{"compound": "non-crystalline SiO2 with 4.1 surface OH groups per square nanometer", "system": "reaction O-H* + MoF6 → O-MoF5* + HF at a full inhibitor layer of acetylacetone (enol) (bound by Hacac → C5H7O2* + H*; 0.7 per nm²), A = 1.45 nm², P = 10 Pa", "method": "transition-state theory on r2SCAN+rVV10", "remark": "not checked against measurements; one patch of a glass that a learned potential made; the slab has a lower form; with estimated vibrations", "Arrhenius parameter Ea for the rate constant from the adsorbed state at 400 °C [eV]": 0.65, "log10(ν / s⁻¹) of the reaction out of the adsorbed state at 400 °C": 12.4, "log10 of the surface reaction rate constant relative to the adsorbed state, k in s⁻¹, T = 400 °C": 7.5, "log10(k_−1/s⁻¹) for the reverse step at 400 °C": 8.9, "Arrhenius-form activation energy for release of the gaseous product from the surface at 400 °C [eV]": 0.33, "log10(ν_des / s⁻¹) of the gaseous product at 400 °C": 15.1}
{"compound": "amorphous Si3N4 with 4.3×10¹⁴ cm⁻² NH2 and 4.3×10¹⁴ cm⁻² NH", "system": "reaction N-H* + Ru(EtCp)2 → N-Ru(EtCp)* + EtCpH (Ru(EtCp)2 = bis(ethylcyclopentadienyl)ruthenium) at a full inhibitor layer of benzotriazole (bound by benzotriazole + NH2* → C6H4N3* + NH3; 3.4 per nm²), A = 1.16 nm², P = 10 Pa", "method": "transition-state theory on optB88-vdW//r2SCAN+rVV10", "remark": "not checked against measurements; a structure isn't fully relaxed; from a constrained structure, not a true saddle; its edge-sharing tetrahedra may be unusually reactive; one patch of a glass that a learned potential made; the slab has a lower form; with estimated vibrations", "Arrhenius parameter Ea for the rate constant from the adsorbed state at 250 °C [eV]": 6.22, "log10 of the surface reaction rate constant relative to the adsorbed state, k in s⁻¹, T = 250 °C": -47.0, "log10 of the probability of reaction per gas-surface collision at 250 °C": -57.4}
{"compound": "non-crystalline Al2O3 with 7.2 surface OH groups per square nanometer", "system": "reaction Mo(CO)6 → Mo(CO)5* + CO at a full inhibitor layer of 2,2,6,6-tetramethyl-3,5-heptanedione (enol) (bound by Hthd + OH* → C11H19O2* + H2O; 1.8 per nm²), less one molecule per cell,, A = 1.11 nm², P = 10 Pa", "method": "transition-state theory on optB88-vdW//r2SCAN+rVV10", "remark": "not checked against measurements; one patch of a glass that a learned potential made; the slab has a lower form; with estimated vibrations", "Arrhenius parameter Ea for the rate constant from the adsorbed state at 250 °C [eV]": 1.06, "log10 of the surface reaction rate constant relative to the adsorbed state, k in s⁻¹, T = 250 °C": 1.5, "log10(k_−1/s⁻¹) for the reverse step at 250 °C": 6.3, "log10 of the probability of reaction per gas-surface collision at 250 °C": -7.4}
{"compound": "non-crystalline HfO2 with 6.7 surface OH groups per square nanometer", "system": "reaction O-H* + Ru(EtCp)(NC4H4) → O-Ru(EtCp)* + pyrrole (Ru(EtCp)(NC4H4) = (ethylcyclopentadienyl)(pyrrolyl)ruthenium), A = 1.19 nm², P = 10 Pa", "method": "transition-state theory on HSE06-D3(BJ)//r2SCAN+rVV10", "remark": "r2SCAN+rVV10 missed its lab check on sticking probabilities; one patch of a glass that a learned potential made", "Arrhenius parameter Ea for the rate constant from the adsorbed state at 250 °C [eV]": 1.90, "log10 of the surface reaction rate constant relative to the adsorbed state, k in s⁻¹, T = 250 °C": -5.9, "log10(k_−1/s⁻¹) for the reverse step at 250 °C": 12.6, "log10 of the probability of reaction per gas-surface collision at 250 °C": -5.7}
{"compound": "pristine Ru(0001)", "system": "reaction [C2H3O2]* + TiCl4 → Cl* + [C2H3O2]TiCl3* at a full inhibitor layer of acetic acid (bound by AcOH → C2H3O2* + ½ H2; 7.6 per nm²), A = 1.57 nm², P = 10 Pa", "method": "transition-state theory on rev-vdW-DF2//r2SCAN+rVV10", "remark": "not checked against measurements; the adsorbed precursor is ionized, so this holds only at about one per cell; with estimated vibrations", "Arrhenius parameter Ea for the rate constant from the adsorbed state at 250 °C [eV]": 2.05, "log10 of the surface reaction rate constant relative to the adsorbed state, k in s⁻¹, T = 250 °C": -8.0}
{"compound": "bare W(110)", "system": "reaction Mo(NMe2)4 → C8H23MoN4* + H* (by C-H scission; Mo(NMe2)4 = tetrakis(dimethylamido)molybdenum) at a full inhibitor layer of bis(dimethylamino)dimethylsilane (bound by SiMe2(NMe2)2 → SiC4H12N* + C2H6N*; 1.3 per nm²), 1.48 nm² cell, gas at 10 Pa", "method": "transition-state theory on r2SCAN+rVV10", "remark": "not checked against measurements; with estimated vibrations", "Arrhenius parameter Ea for the rate constant from the adsorbed state at 250 °C [eV]": 1.49, "log10(ν / s⁻¹) of the reaction out of the adsorbed state at 250 °C": 8.6, "log10 of the surface reaction rate constant relative to the adsorbed state, k in s⁻¹, T = 250 °C": -5.8, "log10(k_−1/s⁻¹) for the reverse step at 250 °C": 2.6, "log10 of the probability of reaction per gas-surface collision at 250 °C": -19.1}
{"compound": "bare TiN(100) slab", "system": "reaction MoO2Br2 → MoO2Br* + Br* at a full inhibitor layer of bis(dimethylamino)dimethylsilane (bound by SiMe2(NMe2)2 → SiC4H12N* + C2H6N*; 1.1 per nm²), A = 1.78 nm², P = 10 Pa", "method": "transition-state theory on optB88-vdW//r2SCAN+rVV10", "remark": "not checked against measurements; from a constrained structure, not a true saddle; with estimated vibrations", "Arrhenius parameter Ea for the rate constant from the adsorbed state at 400 °C [eV]": 0.43, "log10 of the surface reaction rate constant relative to the adsorbed state, k in s⁻¹, T = 400 °C": 10.0, "log10(k_−1/s⁻¹) for the reverse step at 400 °C": 8.0, "lg(rf / s⁻¹) per site, reverse reaction excluded, T = 400 °C": 4.1}